Calculated properties

Q: What does r2SCAN+rVV10 give for tetragonal P42/nmc ZrO₂ with Ce substituting 12.5% of the cations (lattice-matched to the polar phase's (001) plane under -2% biaxial strain, own minimum-energy orientation, cation disorder from a single Zr₂₈Ce₄O₆₄ SQS) (remark: this method missed its lab check)?
A: The mean static dielectric constant at fixed strain is 43.0, the out-of-plane static k value at fixed strain (4-fold axis perpendicular to the film plane) is 20.7, the minimum principal static dielectric constant (clamped, constant strain) is 20.7, the intermediate principal clamped static permittivity ε^S is 48.6 and the maximum principal static dielectric constant, strain-clamped is 59.6.

Q: What does r2SCAN+rVV10 give for Hf₀.₅Zr₀.₅O₂ with the tetragonal P42/nmc structure (lattice-matched to the polar phase's (001) plane under -2% biaxial strain, own minimum-energy orientation, cation disorder from a single Hf₁₆Zr₁₆O₆₄ SQS) (remark: this method missed its lab check; functionals disagree widely)?
A: The mean static dielectric constant at fixed strain is 57.3, the out-of-plane static k value at fixed strain (4-fold axis perpendicular to the film plane) is 17.3, the minimum principal static dielectric constant (clamped, constant strain) is 17.3, the intermediate principal clamped static permittivity ε^S is 65.3 and the maximum principal static dielectric constant, strain-clamped is 89.3.

Task: estimate the LDA result for a perovskite SrTiO₃/BaTiO₃ (111) superlattice (1/3 cation-layer stacking, stress-free R3m structure, a_pc ≤ b_pc ≤ c_pc, monodomain, fixed strain, T = 0 K) (remark: the same calculation in r2SCAN+rVV10 missed its lab check; functionals disagree over twofold along one direction; the cell is polar, so this may be a frozen ferroelectric's response; omits the quantum motion that keeps real SrTiO3 non-polar).
Answer: average static dielectric constant 156, zero-frequency relative permittivity along the layer normal 84.9, static relative permittivity along the a axis 170, b-axis static k value 149 and static k value in the c direction 149

Q: What does HSE06 give for Gd–Sc co-doped polar o-phase Hf₀.₅Zr₀.₅O₂ (Pca2_1) with Gd on 3.12% and Sc on 3.12% of cation sites, compensated by vacancies on 1.56% of O sites (zero pressure, one Hf₁₅Zr₁₅GdScO₆₃ SQS)?
A: The mean static dielectric constant at fixed strain is 23.2, the ε_aa(0) at fixed strain, a being the long axis is 20.0, the clamped static relative permittivity along b is 24.3 and the static k value along the polar c axis at fixed strain is 25.4.

Q: What does LDA give for Al/Nb co-substituted Pca2₁ ZrO₂ (Al on 12.5% of cation sites, Nb on 12.5% of cation sites) (zero pressure, one Zr₂₄Al₄Nb₄O₆₄ SQS)?
A: The mean static dielectric constant at fixed strain is 27.0, the ε_aa(0) at fixed strain, a being the long axis is 20.8, the clamped static relative permittivity along b is 29.3 and the static k value along the polar c axis at fixed strain is 30.9.

Task: estimate the PBEsol result for the perovskite phase of NdAlO₃ (Pnma (No. 62), zero-stress lattice, pseudocubic setting a ≤ b ≤ c, mechanically clamped single domain at 0 K) (remark: functionals give different space groups).
Answer: average static dielectric constant 22.1, static relative permittivity along the a axis 20.4, b-axis static k value 23.0 and static k value in the c direction 23.0

Q: What does r2SCAN give for monoclinic P21/c ZrO₂ with 6.25% cation-site Fe doping and 1.56% of O sites vacant for charge compensation (zero pressure, one Zr₃₀Fe₂O₆₃ SQS)?
A: The mean static dielectric constant at fixed strain is 20.4, the minimum principal static dielectric constant (clamped, constant strain) is 17.3, the intermediate principal clamped static permittivity ε^S is 21.3 and the maximum principal static dielectric constant, strain-clamped is 22.5.

Q: What does LDA give for monoclinic (P21/c) Hf0.5Zr0.5O2 with Ti on 6.25% of the cation sites (clamped to the polar phase's (001) plane at -3% biaxial strain, in its own lowest orientation, one quasi-random Hf15Zr15Ti2O64 cell) (remark: not checked against measurements)?
A: The mean static dielectric constant at fixed strain is 18.3, the ε_⊥ at constant strain (long axis ∥ film normal, twofold axis in the film plane) is 15.4, the direction-averaged optical permittivity is 5.34, the minimum principal static dielectric constant (clamped, constant strain) is 15.2, the intermediate principal clamped static permittivity ε^S is 19.3 and the maximum principal static dielectric constant, strain-clamped is 20.6.

Q: What does r2SCAN+rVV10 give for lanthanum-doped ZrO₂ in the polar Pca2_1 phase, La on 6.25% of cation sites with compensating V_O on 1.56% of O sites ((001) film, ε_xx = ε_yy = -2%, single SQS cell (Zr₃₀La₂O₆₃)) (remark: not checked against measurements)?
A: The mean static dielectric constant at fixed strain is 26.0, the static relative permittivity ε_r along the film normal at constant strain is 32.2, the direction-averaged optical permittivity is 5.03, the ε_aa(0) at fixed strain, a being the long axis is 21.0, the clamped static relative permittivity along b is 24.8 and the static k value along the polar c axis at fixed strain is 32.2.

Q: What does r2SCAN+rVV10 with PBEsol's Born charges and ε∞ give for the perovskite phase of CaTiO₃ (single-domain (001) film, 0% biaxial epitaxial strain, Pnma, a_pc ≤ b_pc, at 0 K and constant strain) (remark: this method missed its lab check; functionals disagree over twofold along one direction; r2SCAN+rVV10 overestimates undoped CaTiO3's permittivity)?
A: The average static dielectric constant is 441, the out-of-plane static κ is 510, the static relative permittivity along the a axis is 382, the b-axis static k value is 431 and the static k value in the c direction is 510.

Q: What does PBEsol give for yttrium-doped HfO₂ in the polar Pca2_1 phase, Y on 6.25% of cation sites with compensating V_O on 1.56% of O sites ((111) film, ε_xx = ε_yy = -3%, single SQS cell (Hf₃₀Y₂O₆₃)) (remark: not checked against measurements)?
A: The mean static dielectric constant at fixed strain is 21.6, the static relative permittivity ε_r along the film normal at constant strain is 23.0, the direction-averaged optical permittivity is 5.09, the ε_aa(0) at fixed strain, a being the long axis is 18.8, the clamped static relative permittivity along b is 22.6 and the static k value along the polar c axis at fixed strain is 23.3.

Task: estimate the PBEsol result for Y:ZrO₂, monoclinic P21/c, with Y on 6.25% of cation sites, compensating V_O on 1.56% and uncompensated V_O on 3.12% of O sites (zero pressure, one Zr₃₀Y₂O₆₁ SQS) (remark: not checked against measurements).
Answer: mean static dielectric constant at fixed strain 20.5, direction-averaged optical permittivity 5.72, minimum principal static dielectric constant (clamped, constant strain) 17.2, intermediate principal clamped static permittivity ε^S 21.1 and maximum principal static dielectric constant, strain-clamped 23.3

Task: estimate the PBEsol result for rutile-structured TiO₂ with 4 aluminum substituted for titanium and 2 missing oxygen atoms per 8 formula units (energetically most favorable arrangement found, no external stress, P1 space group, axes of the rutile parent cell with a ≤ b, single-domain fixed-cell response at 0 K) (remark: the same calculation in r2SCAN+rVV10 missed its lab check; the rutile cell is probably only metastable; undoped rutile TiO2 comes out much too soft).
Answer: average static dielectric constant 24.5, static relative permittivity along the a axis 26.4, b-axis static k value 27.4 and static k value in the c direction 19.5

Task: estimate the PBEsol result for yttrium and niobium co-doped HfO₂, monoclinic P21/c polymorph, 12.5% and 12.5% of cation sites respectively (zero pressure, one Hf₂₄Y₄Nb₄O₆₄ SQS).
Answer: mean static dielectric constant at fixed strain 20.1, minimum principal static dielectric constant (clamped, constant strain) 16.2, intermediate principal clamped static permittivity ε^S 20.8 and maximum principal static dielectric constant, strain-clamped 23.3

Q: What does r2SCAN give for Ce-doped monoclinic Hf₀.₅Zr₀.₅O₂ (P21/c) with 3.12% of cation sites substituted (zero pressure, one Zr₁₆Hf₁₅CeO₆₄ SQS)?
A: The mean static dielectric constant at fixed strain is 19.3, the minimum principal static dielectric constant (clamped, constant strain) is 16.1, the intermediate principal clamped static permittivity ε^S is 20.1 and the maximum principal static dielectric constant, strain-clamped is 21.9.

Q: What does r2SCAN+rVV10 give for Ga-doped tetragonal (P42/nmc) Hf₀.₅Zr₀.₅O₂ with Ga on 18.8% of cation sites and compensating vacancies on 4.69% of O sites (zero pressure, one Hf₁₃Zr₁₃Ga₆O₆₁ SQS) (remark: this method missed its lab check; the tetragonal cell is distorted, and is tetragonal only on average)?
A: The mean static dielectric constant at fixed strain is 24.7, the minimum principal static dielectric constant (clamped, constant strain) is 18.7, the intermediate principal clamped static permittivity ε^S is 26.2 and the maximum principal static dielectric constant, strain-clamped is 29.1.

Q: What does HSE06 give for monoclinic (P21/c) Hf0.75Zr0.25O2 with Sr on 6.25% of the cation sites and compensating vacancies on 3.12% of the O sites (stress-free, one quasi-random Hf23Zr7Sr2O62 cell)?
A: The mean static dielectric constant at fixed strain is 17.8, the minimum principal static dielectric constant (clamped, constant strain) is 15.4, the intermediate principal clamped static permittivity ε^S is 18.8 and the maximum principal static dielectric constant, strain-clamped is 19.3.

Task: estimate the r2SCAN+rVV10 result for erbium-doped ZrO₂ in the polar Pca2_1 phase, Er on 6.25% of cation sites with compensating V_O on 1.56% of O sites ((111) film, ε_xx = ε_yy = 0%, single SQS cell (Zr₃₀Er₂O₆₃)) (remark: not checked against measurements).
Answer: mean static dielectric constant at fixed strain 25.2, static relative permittivity ε_r along the film normal at constant strain 24.9, direction-averaged optical permittivity 4.98, ε_aa(0) at fixed strain, a being the long axis 21.1, clamped static relative permittivity along b 26.4 and static k value along the polar c axis at fixed strain 28.2

Task: estimate the LDA result for tetragonal (P42/nmc) ZrO2 with Ba on 6.25% of the cation sites and W on 6.25% of the cation sites (stress-free, one quasi-random Zr28Ba2W2O64 cell) (remark: the same calculation in r2SCAN+rVV10 missed its lab check; the tetragonal cell is distorted, and is tetragonal only on average).
Answer: mean static dielectric constant at fixed strain 41.5, minimum principal static dielectric constant (clamped, constant strain) 25.8, intermediate principal clamped static permittivity ε^S 41.9 and maximum principal static dielectric constant, strain-clamped 56.8

Task: estimate the HSE06 result for monoclinic (P21/c) ZrO2 with La on 6.25% of the cation sites and F on 3.12% of the anion sites (stress-free, one quasi-random Zr30La2O62F2 cell).
Answer: mean static dielectric constant at fixed strain 19.9, minimum principal static dielectric constant (clamped, constant strain) 17.1, intermediate principal clamped static permittivity ε^S 20.4 and maximum principal static dielectric constant, strain-clamped 22.3

Task: estimate the r2SCAN result for yttrium-doped ZrO₂ in the polar Pca2_1 phase, Y on 6.25% of cation sites with compensating V_O on 1.56% of O sites ((111) film, ε_xx = ε_yy = -1%, single SQS cell (Zr₃₀Y₂O₆₃)) (remark: not checked against measurements).
Answer: mean static dielectric constant at fixed strain 25.2, static relative permittivity ε_r along the film normal at constant strain 25.5, direction-averaged optical permittivity 4.95, ε_aa(0) at fixed strain, a being the long axis 21.1, clamped static relative permittivity along b 26.4 and static k value along the polar c axis at fixed strain 28.2

Task: estimate the LDA result for rutile TiO₂ codoped with 1 Mg_Ti and 1 W_Ti per 8 f.u. (energetically most favorable arrangement found, no external stress, P1 space group, axes of the rutile parent cell with a ≤ b, single-domain fixed-cell response at 0 K) (remark: the same calculation in r2SCAN+rVV10 missed its lab check; a very soft mode makes the permittivity uncertain along one axis; the cell is polar, so this may be a frozen ferroelectric's response; undoped rutile TiO2 comes out much too soft).
Answer: average static dielectric constant 234, static relative permittivity along the a axis 282, b-axis static k value 338 and static k value in the c direction 81.4

Task: estimate the LDA result for tetragonal (P42/nmc) HfO2 with Ti on 6.25% of the cation sites (clamped to the polar phase's (111) plane at +2% biaxial strain, in its own lowest orientation, one quasi-random Hf30Ti2O64 cell) (remark: the same calculation in r2SCAN+rVV10 missed its lab check; the tetragonal cell is distorted, and is tetragonal only on average).
Answer: mean static dielectric constant at fixed strain 43.6, static ε_zz at fixed strain, z along the film normal and the fourfold axis at about 55° to z 32.3, minimum principal static dielectric constant (clamped, constant strain) 19.5, intermediate principal clamped static permittivity ε^S 33.8 and maximum principal static dielectric constant, strain-clamped 77.6

Task: estimate the LDA result for monoclinic (P21/c) ZrO2 with Sn on 25% of the cation sites (stress-free, one quasi-random Zr24Sn8O64 cell).
Answer: mean static dielectric constant at fixed strain 19.9, minimum principal static dielectric constant (clamped, constant strain) 15.8, intermediate principal clamped static permittivity ε^S 19.6 and maximum principal static dielectric constant, strain-clamped 24.2

Task: estimate the PBEsol result for TiO₂:Al,H (rutile, 1 Al_Ti + 1 H_i in 8 f.u.) (single-domain (110) thin film coherent with IrO₂, at 0 K and constant strain, energetically preferred among sampled configurations, P1 structure, axes a ≤ b of the rutile parent cell) (remark: the same calculation in r2SCAN+rVV10 missed its lab check; the cell is polar, so this may be a frozen ferroelectric's response; undoped rutile TiO2 comes out much too soft).
Answer: average static dielectric constant 63.7, out-of-plane static κ 78.6, static relative permittivity along the a axis 59.0, b-axis static k value 70.0 and static k value in the c direction 61.9

Task: estimate the LDA result for perovskite-type CaTiO₃ co-doped on the Ti sublattice with 1 Sc and 1 Ta per 8 formula units (stress-free P1 cell, most stable ordering found, pseudocubic frame with a ≤ b ≤ c, single-domain state at 0 K, strain held fixed) (remark: the same calculation in r2SCAN+rVV10 missed its lab check; the cell is polar, so this may be a frozen ferroelectric's response; r2SCAN+rVV10 overestimates undoped CaTiO3's permittivity).
Answer: average static dielectric constant 161, static relative permittivity along the a axis 141, b-axis static k value 187 and static k value in the c direction 155

Task: estimate the LDA result for a perovskite cell of 8 SrTiO₃ units with co-substitution of 1 Ti by Mg and 2 Sr by La (stress-free P1 cell, most stable ordering found, pseudocubic frame with a ≤ b ≤ c, single-domain state at 0 K, strain held fixed) (remark: the same calculation in r2SCAN+rVV10 missed its lab check; functionals disagree on how polar it is; the cell is polar, so this may be a frozen ferroelectric's response; omits the quantum motion that keeps real SrTiO3 non-polar).
Answer: average static dielectric constant 178, static relative permittivity along the a axis 224, b-axis static k value 161 and static k value in the c direction 149

Q: What does r2SCAN give for the polar Pca2₁ phase of HfO₂ with 25 cat.% Ce (zero pressure, one Hf₂₄Ce₈O₆₄ SQS)?
A: The mean static dielectric constant at fixed strain is 27.6, the ε_aa(0) at fixed strain, a being the long axis is 23.5, the clamped static relative permittivity along b is 28.3 and the static k value along the polar c axis at fixed strain is 31.1.

Task: estimate the r2SCAN result for monoclinic (P21/c) Hf0.5Zr0.5O2 with Lu on 6.25% of the cation sites and compensating vacancies on 1.56% of the O sites (clamped to the polar phase's (111) plane at 0% biaxial strain, in its own lowest orientation, one quasi-random Hf15Zr15Lu2O63 cell) (remark: not checked against measurements; the monoclinic phase is strongly distorted).
Answer: mean static dielectric constant at fixed strain 25.6, static permittivity normal to the film at fixed strain, with its long axis at about 55° to the film's normal, its twofold axis at about 55° to the film's normal and the normal within its acute angle 22.5, direction-averaged optical permittivity 4.63, minimum principal static dielectric constant (clamped, constant strain) 16.7, intermediate principal clamped static permittivity ε^S 24.2 and maximum principal static dielectric constant, strain-clamped 36.1

Q: What does r2SCAN+rVV10 give for erbium-doped Hf₀.₅Zr₀.₅O₂ in the polar Pca2_1 phase, Er on 6.25% of cation sites with compensating V_O on 1.56% of O sites ((001) film, ε_xx = ε_yy = -2%, single SQS cell (Hf₁₅Zr₁₅Er₂O₆₃)) (remark: not checked against measurements)?
A: The mean static dielectric constant at fixed strain is 21.5, the static relative permittivity ε_r along the film normal at constant strain is 24.0, the direction-averaged optical permittivity is 4.84, the ε_aa(0) at fixed strain, a being the long axis is 18.5, the clamped static relative permittivity along b is 21.9 and the static k value along the polar c axis at fixed strain is 24.0.

Q: What does LDA give for ZrO₂ in the tetragonal P42/nmc structure with Nb replacing 6.25% of the cations and N replacing 3.12% of the anions (zero pressure, one Zr₃₀Nb₂O₆₂N₂ SQS) (remark: the same calculation in r2SCAN+rVV10 missed its lab check)?
A: The mean static dielectric constant at fixed strain is 41.3, the minimum principal static dielectric constant (clamped, constant strain) is 21.0, the intermediate principal clamped static permittivity ε^S is 49.9 and the maximum principal static dielectric constant, strain-clamped is 52.8.

Q: What does r2SCAN give for Ce-doped monoclinic HfO₂ (P21/c) with 6.25% of cation sites substituted (lattice-matched to the polar phase's (111) plane under +1% biaxial strain, own minimum-energy orientation, cation disorder from a single Hf₃₀Ce₂O₆₄ SQS) (remark: not checked against measurements; the monoclinic phase is strongly distorted)?
A: The mean static dielectric constant at fixed strain is 32.0, the static permittivity normal to the film at fixed strain, with its long axis at about 55° to the film's normal, its twofold axis at about 55° to the film's normal and the normal within its acute angle is 23.1, the direction-averaged optical permittivity is 4.66, the minimum principal static dielectric constant (clamped, constant strain) is 17.4, the intermediate principal clamped static permittivity ε^S is 26.0 and the maximum principal static dielectric constant, strain-clamped is 52.6.